Computed values

[HSE] ScZr2Rh4Zn in R-3m, #166: density of electronic states g(E) within roughly 0.2 eV on either side of the Fermi level = 0.441 states/eV per atom
[r²SCAN] SrRh2As2 in I4/mmm, #139, (100) facet, film thickness 4.0 Å: density of electronic states g(E) within roughly 0.2 eV on either side of the Fermi level = 1.015 states/eV per atom
[GGA-PBEsol] Ti4WCo3 in P4/mmm, #123, (110) facet, film thickness 8.5 Å: density of electronic states g(E) within roughly 0.2 eV on either side of the Fermi level = 0.979 states/eV per atom
[HSE] Zr3C in R-3m, #166, (11-20) facet, film thickness 6.5 Å: density of electronic states g(E) within roughly 0.2 eV on either side of the Fermi level = 0.787 states/eV per atom
[HSEsol] Sr3Pt4Ge2 in C2/m, #12: density of electronic states g(E) within roughly 0.2 eV on either side of the Fermi level = 0.338 states/eV per atom
[SOGGA] Ni2Sn3, film with its surfaces parallel to the (0001) planes, about 11 Å thick, with cobalt in place of the outermost nickel: density of electronic states g(E) within roughly 0.2 eV on either side of the Fermi level = 0.861 states/eV per atom, spin polarisation of the electronic states near the Fermi level = -29.39 %, largest local spin magnetic moment μ_spin = 1.188 μ_B
[HISS] Cr2NiB2 in Immm, #71: density of electronic states g(E) within roughly 0.2 eV on either side of the Fermi level = 0.296 states/eV per atom
[r²SCAN] Sc2O in P-3m1, (11-20) surface, 8.0 Å film: density of electronic states g(E) within roughly 0.2 eV on either side of the Fermi level = 0.958 states/eV per atom